| crystal | space group | system | functional | E<sub>vac</sub> − E<sub>VBM</sub> [eV] |
|---|---|---|---|---|
| SrMn<sub>2</sub>F<sub>6</sub> | P-31m, trigonal | (10-11) surface plane | r²SCAN+U | 5.71 |
| Cu4Mo5O17 | P-1 | (100) surface | r2SCAN | 5.84 |
| RbNa<sub>2</sub>P | Pmmn, orthorhombic | (011) surface plane | r²SCAN+rVV10 | 2.29 |
| MgAs2O6 | P-31m | (10-12) surface | r2SCAN | 7.73 |
| La2MgO4 | Cmce | (100) surface | r2SCAN | 5.50 |
| Ca(N<sub>3</sub>)<sub>2</sub> | Fddd, orthorhombic | (011) surface plane | r2SCAN | 6.62 |
| BaZr<sub>2</sub>F<sub>10</sub> | C2/c, monoclinic | (11-2) surface plane | r2SCAN | 9.64 |
| ZrMoO<sub>5</sub> | C2/c, monoclinic | (100) surface plane | r2SCAN | 7.55 |